Calculated properties

We ran r2SCAN+SOC on electrons in monoclinic YAgMo<sub>2</sub>O<sub>8</sub> (space group C2/m) and found that its Seebeck coefficient at 300 K (doping 1e+18 per cm³) is -652 μV/K, its Seebeck coefficient at 300 K (doping 1e+19 per cm³) is -454 μV/K, its Seebeck coefficient at 300 K (doping 1e+20 per cm³) is -266 μV/K and its Seebeck coefficient at 300 K (doping 1e+21 per cm³) is -105 μV/K. We ran r2SCAN+U on monoclinic CaCrO(PO<sub>4</sub>) (space group C2/c) and found that its rms displacement at 298 K (P, a) is 0.058 Å, its rms displacement at 298 K (P, b) is 0.058 Å, its rms displacement at 298 K (P, c) is 0.064 Å, its rms displacement at 298 K (O, a) is 0.080 Å, its rms displacement at 298 K (O, b) is 0.077 Å and its rms displacement at 298 K (O, c) is 0.084 Å. When triclinic Y<sub>6</sub>PdBr<sub>10</sub> (space group P-1) is calculated with r2SCAN+rVV10 and r2SCAN, the strongest infrared line is 151 cm-1, the strongest infrared line's intensity is 414 km/mol, the total infrared intensity is 2831 km/mol and the highest polar longitudinal frequency is 234 cm-1. When tetragonal Zn<sub>2</sub>TiO<sub>4</sub> (space group P4<sub>3</sub>22) (at 300 K) is calculated with r²SCAN, the frequency below which heat is carried (50%) is 53 cm-1 and the frequency below which heat is carried (90%) is 90 cm-1. We ran HSE06 on holes in tetragonal Pr<sub>2</sub>Ti<sub>2</sub>O<sub>5</sub>S<sub>2</sub> (space group I4/mmm) and found that its Seebeck coefficient at 600 K (doping 1e+18 per cm³) is 628 μV/K, its Seebeck coefficient at 600 K (doping 1e+19 per cm³) is 430 μV/K, its Seebeck coefficient at 600 K (doping 1e+20 per cm³) is 235 μV/K and its Seebeck coefficient at 600 K (doping 1e+21 per cm³) is 94 μV/K. When monoclinic La<sub>2</sub>GaAlO<sub>6</sub> (space group C2/m) (at 600 K) is calculated with r²SCAN, the median free path (heat carriers) is 1.9 nm, the median speed (heat carriers) is 3.1 km/s and the median lifetime (heat carriers) is 0.92 ps. When monoclinic BaSrAs<sub>4</sub> (space group Pm) (at 600 K) is calculated with r2SCAN+rVV10, the cubic forces at classical thermal displacements percent of harmonic is 29, the four phonon percent of heat carrying phonons scattering is 10 and the tunnelling percent of conductivity is 11. We ran r²SCAN on orthorhombic Mg<sub>2</sub>VN<sub>3</sub> (space group Cmc2<sub>1</sub>) and found that its refractive indices for light polarised (along a) is 2.369, its refractive indices for light polarised (along b) is 2.338 and its refractive indices for light polarised (along c) is 2.447.